Calculated properties

| formula | space group | case | method | computed energy band gap [eV] |
|---|---|---|---|---|
| monoclinic Cu2HgTiSSe3 | No. 8 | shear strain of +4.5% between the [001] and [010] directions | DFT-HSE06 | 1.03 |
| B4PAsSb2 | R3m | - | DFT-HSE06 | 1.10 |
| rhombohedral PSeCl | No. 160 | - | rev-vdW-DF2 | 0.84 |
| rhombohedral CO2 (carbon dioxide) | No. 167 | under 2 GPa pressure | LMBJ | 9.69 |